Calculated properties

Ag by DFT-PBE → DOS within ~0.4 eV of E_F 0.291 states/eV per atom, Hill-averaged shear modulus G_H 28.07 GPa, aggregate Young's modulus Y (VRH) 76.43 GPa, second-order elastic constant C11 112.3 GPa, second-order elastic constant C12 81.75 GPa, second-order elastic constant C44 42.18 GPa [experimental value: shear modulus = 29 GPa (fcc), Young's modulus = 83 GPa (polycrystal, annealed, commercial purity), C11 = 122 GPa (cubic, single crystal, 298 K, adiabatic), C12 = 92 GPa (fcc), C44 = 46.1 GPa (fcc, 298 K)]
Ti4Si3Ge [Fmmm], Al atom occupying a Ge lattice site, 1 in 4 by DFT (r2SCAN) → DOS within ~0.4 eV of E_F 0.550 states/eV per atom
CdPd5Au3In3Sn3 [P3], middle pair by DFT-PBEsol → DOS within ~0.4 eV of E_F 0.336 states/eV per atom
CaCu5-type LaNi5 [P6/mmm] by BLYP → DOS within ~0.4 eV of E_F 1.086 states/eV per atom, spin polarization near the Fermi level -34.11 %, highest spin moment of any atom 0.333 μB
PbSiGe2 [P-4m2], Sb substituting for Si, 1 in 8 by DFT (r2SCAN) → DOS within ~0.4 eV of E_F 0.148 states/eV per atom
TaMoSe3Te [P3m1], neutral interstitial Cu atom, 24-atom cell by DFT (LDA) → DOS within ~0.4 eV of E_F 0.434 states/eV per atom
Au4Ga2Sn4BiSb [P-42m] by DFT-PBE (remark: doubtful) → DOS within ~0.4 eV of E_F 0.489 states/eV per atom
TaMoSe4 [P-3m1], Bi atom occupying a Se lattice site (site 1 of 4), 4.17% Bi by DFT (LDA) (remark: doubtful: the average over energy may be far from the value at the Fermi level itself, and can even change the other way) → DOS within ~0.4 eV of E_F 0.375 states/eV per atom